LaSiTe3 in R-3, #148 by r²SCAN+rVV10 -> calculated E_g 1.33 eV
stannite copper zinc silicon selenide by HSE06 with spin-orbit coupling -> calculated E_g 1.49 eV [observed: Cu2ZnSiSe4 (wurtz-stannite, Pmn21): band gap = 2.2 eV (300 K, indirect)]
AlGaIn2Sb4 in I-4, #82 by DFT-HSE06 -> calculated E_g 0.85 eV
AuNa2B5O9 in P2_12_12_1, #19 by DFT-HSE06 -> calculated E_g 4.77 eV
Mo4ScN6 in P-31m, #162 by DFT-r2SCAN -> calculated E_g 0.10 eV
Hf7Ca2O16 in R-3, #148 by DFT-HSE06 -> calculated E_g 5.98 eV
Ca3N2 in P-1 by DFT-HSE06 -> calculated E_g 1.11 eV [observed: Ca3N2 (α, anti-bixbyite, Ia-3): band gap = 1.55 eV]
Zn2(CO3)(OH)2 in P2_1/c, #14, start: r²SCAN by GW (G0W0@r²SCAN) -> calculated E_g 6.54 eV
ZnY2Se4 in P6_3mc, #186 by r²SCAN+rVV10 -> calculated E_g 1.31 eV
TbLuBr3 in Pbam by DFT-HSE06 (remark: 4f levels left out) -> calculated E_g 1.20 eV
SnHgLi2Te4 in I-42m, #121 by DFT-HSE06 -> calculated E_g 1.27 eV
Al3CoO6 in Ia-3, #206 by DFT-r2SCAN -> calculated E_g 2.00 eV
Ta3AsSe in I4mm, #107 by r²SCAN+rVV10 -> calculated E_g 0.00 eV
In3AsP2 in Cc, #9 by DFT-HSE06 -> calculated E_g 1.07 eV
Al4SbAs3 in P-43m, #215 by DD-RSH-CAM with spin-orbit coupling -> calculated E_g 1.33 eV
AlBe2Ir in Fm-3m, #225 by DFT-HSE06 -> calculated E_g 0.00 eV
BiNa2SbO6 in P2_1/c, #14 by DFT-r2SCAN -> calculated E_g 1.24 eV
TiOs2Si in Fm-3m, #225 by DFT-HSE06 -> calculated E_g 0.63 eV
Gd3AlO in Pm-3m by DFT-r2SCAN -> calculated E_g 0.00 eV
TiLi3NaTeSe3 in Pnma, #62 by DFT-HSE06 -> calculated E_g 2.86 eV
Sn3SiO12P2 in P1, #1 by an optimally tuned hybrid with spin-orbit coupling -> calculated E_g 6.52 eV
TlHg5K9Te5 in I-4, #82 by DD-RSH-CAM with spin-orbit coupling -> calculated E_g 1.88 eV
CuTb8Ag8Rb15Cl48 in R3m, #160 by DFT-HSE06 (remark: 4f levels left out) -> calculated E_g 4.68 eV
TiCdNa2Se4 in Pc, #7 by DFT-HSE06 -> calculated E_g 2.49 eV
Pt2CuO3 in C2/m, #12 by DFT-r2SCAN -> calculated E_g 0.00 eV
Ga2Pt2Ba5O5 in P4/mmm, #123 by DFT-r2SCAN -> calculated E_g 0.00 eV
Hf2Sc2Mg2O9 in P-3c1, #165 by DFT-HSE06 -> calculated E_g 6.33 eV
Na5KAs2 in Immm, #71 by HSE06 with spin-orbit coupling -> calculated E_g 0.28 eV
Li3NaF4 in Pm-3m, #221 by DFT-HSE06 -> calculated E_g 10.29 eV
silica in C2/m, #12 by DFT-HSE06 -> calculated E_g 7.52 eV [observed: SiO2 (phase not stated): band gap = 9.0 eV (indirect)]
Ba7Ca8CuO32 in P1, #1 by PBE0 -> calculated E_g 3.87 eV
Zn7B36N36 in Cm, #8 by DFT-r2SCAN -> calculated E_g 0.00 eV